Computed values

1. MnIrTe4 (P2/m): DFT (r2SCAN) (remark: the magnetic order is undecided) maximum atomic magnetic moment μ_max 4.03 μ_B, volume magnetization μ_0M 0.28 T, absolute spin polarisation at the Fermi level 9 %, energy of the lowest non-ferromagnetic order relative to the ferromagnetic state 1 meV per magnetic atom
2. Co3FeNb2O9 (P-3): r2SCAN+rVV10 maximum atomic magnetic moment μ_max 3.54 μ_B, volume magnetization μ_0M 0.07 T, energy of the lowest non-ferromagnetic order relative to the ferromagnetic state -1 meV per magnetic atom
3. Pd₅Ni (P4/mmm, #123): DFT (r2SCAN) maximum atomic magnetic moment μ_max 1.11 μ_B, volume magnetization μ_0M 0.36 T, absolute spin polarisation at the Fermi level 67 %, energy of the lowest non-ferromagnetic order relative to the ferromagnetic state 28 meV per magnetic atom
4. MnFeMoSb₂P₆O₂₄ (R3, #146): r2SCAN+U (remark: the magnetic order is undecided) maximum atomic magnetic moment μ_max 4.39 μ_B, volume magnetization μ_0M 0.08 T, energy of the lowest non-ferromagnetic order relative to the ferromagnetic state -6 meV per magnetic atom
5. Rh₂Ni₁₈O₂₁ (C2/m, #12): r2SCAN+U maximum atomic magnetic moment μ_max 1.66 μ_B, volume magnetization μ_0M 0.00 T, energy of the lowest non-ferromagnetic order relative to the ferromagnetic state -92 meV per magnetic atom
6. MnP₂O₇ (P-1, #2): r2SCAN+U maximum atomic magnetic moment μ_max 2.58 μ_B, volume magnetization μ_0M 0.00 T, energy of the lowest non-ferromagnetic order relative to the ferromagnetic state -3 meV per magnetic atom
7. CoSr₂Sb₂ (I-42d, #122): r2SCAN+rVV10 maximum atomic magnetic moment μ_max 2.08 μ_B, volume magnetization μ_0M 0.00 T
8. ZrPtIn (F-43m): DFT (r2SCAN) maximum atomic magnetic moment μ_max 0.33 μ_B, volume magnetization μ_0M 0.17 T, absolute spin polarisation at the Fermi level 81 %, energy of the lowest non-ferromagnetic order relative to the ferromagnetic state 22 meV per magnetic atom
9. Al₁₂Gd₁₂Sr₆O₄₁ (Cm, #8): DFT (r2SCAN) (remark: the magnetic order is undecided) maximum atomic magnetic moment μ_max 6.90 μ_B, volume magnetization μ_0M 0.00 T, energy of the lowest non-ferromagnetic order relative to the ferromagnetic state -2 meV per magnetic atom
10. Fe2Co13 (P-1): DFT (r2SCAN) maximum atomic magnetic moment μ_max 2.91 μ_B, volume magnetization μ_0M 2.08 T, absolute spin polarisation at the Fermi level 61 %, energy of the lowest non-ferromagnetic order relative to the ferromagnetic state 81 meV per magnetic atom
11. RuSn₂SrBa₃O₁₀ (P4/nmm, #129): DFT (r2SCAN) (remark: the magnetic order is undecided) maximum atomic magnetic moment μ_max 1.14 μ_B, volume magnetization μ_0M 0.10 T, absolute spin polarisation at the Fermi level 91 %, energy of the lowest non-ferromagnetic order relative to the ferromagnetic state 0.0 meV per magnetic atom
12. PaSiSe (P4/nmm, #129): DFT (r2SCAN) (remark: the magnetic order is undecided) maximum atomic magnetic moment μ_max 0.18 μ_B, volume magnetization μ_0M 0.00 T, absolute spin polarisation at the Fermi level 0.00 %, energy of the lowest non-ferromagnetic order relative to the ferromagnetic state -2 meV per magnetic atom
13. Bi₂Ac₃ (R-3m, #166): optB86b-vdW maximum atomic magnetic moment μ_max 0.23 μ_B, volume magnetization μ_0M 0.00 T, absolute spin polarisation at the Fermi level 0.00 %, energy of the lowest non-ferromagnetic order relative to the ferromagnetic state -14 meV per magnetic atom
14. MnAl2Si (P63/mmc): DFT (r2SCAN) maximum atomic magnetic moment μ_max 0.80 μ_B, volume magnetization μ_0M 0.00 T, absolute spin polarisation at the Fermi level 0.00 %, energy of the lowest non-ferromagnetic order relative to the ferromagnetic state -12 meV per magnetic atom
15. rhombohedral vanadium(III) oxide: hybrid DFT (HSE06) (remark: the magnetic order is undecided) maximum atomic magnetic moment μ_max 1.48 μ_B, volume magnetization μ_0M 0.00 T, energy of the lowest non-ferromagnetic order relative to the ferromagnetic state -26 meV per magnetic atom [observed: ordered moment 1.2 μB (for V)]
16. Co₄PaB (P6/mmm, #191): DFT (r2SCAN) (remark: the magnetic order is undecided) maximum atomic magnetic moment μ_max 1.62 μ_B, volume magnetization μ_0M 0.39 T, absolute spin polarisation at the Fermi level 58 %